First-principles data

| Formula | Symmetry | System | Functional | Remark | Formation energy ΔE_f with the Fermi level at the center of the bandgap [eV] |
|---|---|---|---|---|---|
| Zr2Pt2GaSb | I-42d | Sb vacancy, in the growth that favours it most | r²SCAN with HSE06 band edges | further charges may be stable | 3.21 |